First-principles data

* (001)-oriented Ti₃Nb₂C₄ surface (space group C2/m), thickness t = 19.6 Å: DFT-LDA (remark: doubtful: it includes the strain energy of another functional's geometry) surface energy 2.87 J m-2
* TiCoAl (space group I4mm), (100) surface, 7.0 Å film: DFT-LDA electronic density of states near the Fermi level (within about 0.2 eV) 0.945 states/eV per atom
* ordered Sn₀.₃Si₀.₇ (space group Imm2), neutral V_Sn defect (site 2 of 3), supercell of 30 atoms: mTASK electronic density of states near the Fermi level (within about 0.4 eV) 0.070 states/eV per atom
* SrMg₂Zn₂ (space group I4/mmm): DFT (PBEsol) electronic density of states near the Fermi level (within about 0.4 eV) 0.594 states/eV per atom